Calculated properties

Compound & Method & Remark & ΔE_hop, second easiest direction [eV] \\
\hline
single C adatom on clean NiSi(010) (Pnma setting with b as the shortest axis) & rev-vdW-DF2 & the same calculation in r2SCAN+rVV10 missed its lab check on barriers; the thin slab distorts; the surface is metastable, as it has a lower form & 1.713 \\